r²SCAN + SOC run on triclinic InPO4·H2O in P-1, free carriers (electrons) finished: Seebeck coefficient at 600 K (doping 1e+18 per cm³) = -485 μV/K, Seebeck coefficient at 600 K (doping 1e+19 per cm³) = -290 μV/K, Seebeck coefficient at 600 K (doping 1e+20 per cm³) = -118 μV/K
r²SCAN + SOC run on monoclinic Al(OH)2Cl·2H2O in C2/c, free carriers (electrons) finished: Seebeck coefficient at 300 K (doping 1e+18 per cm³) = -401 μV/K, Seebeck coefficient at 300 K (doping 1e+19 per cm³) = -210 μV/K, Seebeck coefficient at 300 K (doping 1e+20 per cm³) = -67 μV/K
r2SCAN run on triclinic ZnInGaSe2S2 in P1 finished: refractive indices for light polarised (at θ = 79° from z and φ = 173° from x) = 2.439, refractive indices for light polarised (at θ = 73° from z and φ = 80° from x) = 2.457, refractive indices for light polarised (at θ = 20° from z and φ = −65° from x) = 2.472
r2SCAN run on CuAl3Se5 in P1, at 300 K finished: lattice thermal conductivity (a) = 5.4 W/(m K), lattice thermal conductivity (b) = 5.9 W/(m K), lattice thermal conductivity (c) = 5.1 W/(m K)
r2SCAN run on rhombohedral Mg3MoO6 in R3 finished: highest polar longitudinal frequency = 811 cm-1
HSE06 + SOC run on orthorhombic K3Y(BO3)2 in Pnnm, free carriers (electrons) finished: Seebeck coefficient at 900 K (doping 1e+18 per cm³) = -564 μV/K, Seebeck coefficient at 900 K (doping 1e+19 per cm³) = -367 μV/K, Seebeck coefficient at 900 K (doping 1e+20 per cm³) = -180 μV/K
r²SCAN + SOC run on Sr2Nb2O7 in Cmcm, holes finished: Seebeck coefficient at 900 K (doping 1e+18 per cm³) = 814 μV/K, Seebeck coefficient at 900 K (doping 1e+19 per cm³) = 615 μV/K, Seebeck coefficient at 900 K (doping 1e+20 per cm³) = 417 μV/K, Seebeck coefficient at 900 K (doping 1e+21 per cm³) = 220 μV/K
r²SCAN+rVV10 and r²SCAN run on hexagonal Ba4OCl6 (barium oxide chloride) in P63mc finished: elastic constant (C11) = 59.9 GPa, elastic constant (C12) = 32.0 GPa, elastic constant (C13) = 25.5 GPa, elastic constant (C33) = 40.0 GPa, elastic constant (C44) = 13.0 GPa
r2SCAN run on wurtzite aluminium nitride in P63mc finished: band gap's slope at 300 K (by thermal expansion) = -0.11 meV/K, band gap's zero point shift (by thermal expansion) = -84 meV, band gap's shift at 300 K (by thermal expansion) = -96 meV
r²SCAN + SOC run on anti-Ruddlesden–Popper Ba4As2O, positive charge carriers (holes) (remark: The undoped crystal's own electrons and holes change the coefficient by 10 μV/K or more up to 10¹⁸ per cm³ at 900 K, and the second set's often at heavier doping and lower temperature too. Those values hang on the gap, and on giving electrons and holes the same relaxation time. r2SCAN usually makes a gap too narrow. HSE06 gives these bands a gap of 1.13 eV) finished: Seebeck coefficient at 900 K (doping 1e+18 per cm³) = 501 μV/K, Seebeck coefficient at 900 K (doping 1e+19 per cm³) = 477 μV/K, Seebeck coefficient at 900 K (doping 1e+20 per cm³) = 295 μV/K, Seebeck coefficient at 900 K (doping 1e+21 per cm³) = 155 μV/K
r2SCAN run on tetragonal CaHfO3 (calcium hafnium oxide) in P4/mbm (remark: has imaginary modes; without LO-TO splitting) finished: top optical phonon = 787 cm⁻¹
r2SCAN run on rhombohedral NaCa3RuO6 in R-3c (remark: without LO-TO splitting) finished: top optical phonon = 684 cm⁻¹
r2SCAN run on hexagonal Ba5Ru2O10 in P63/mmc finished: bulk modulus = 84 GPa
r2SCAN run on monoclinic Cu2GeS3 in Cc, at 300 K finished: lattice thermal conductivity = 6.0 W/(m K), isotopically pure lattice thermal conductivity = 6.1 W/(m K), lattice thermal conductivity in 100 nm grains = 2.7 W/(m K), lattice thermal diffusivity = 2.9 mm²/s, isochoric heat capacity = 2.05 MJ/(m³ K), heat capacity weighted anharmonic linewidth percent of frequency = 3.5 [observed: thermal conductivity = 1.2 W/(m K) (polycrystal, 298 K)]
r²SCAN+U run on tetragonal GaCrTaO6 in P42nm (remark: has imaginary modes) finished: most imaginary phonon frequency = -168 cm-1, highest phonon frequency = 846 cm-1
r²SCAN and r²SCAN+rVV10 run on triclinic ZnInGaTeSe3 in P1 (remark: signs depend on the cell's orientation) finished: Pockels coefficient (r61) = -0.20 pm/V, Pockels coefficient (r42) = 0.15 pm/V, Pockels coefficient (r21) = -0.14 pm/V, Pockels coefficient (r11) = 0.10 pm/V, Pockels coefficient (r51) = 0.06 pm/V, Pockels coefficient (r62) = 0.02 pm/V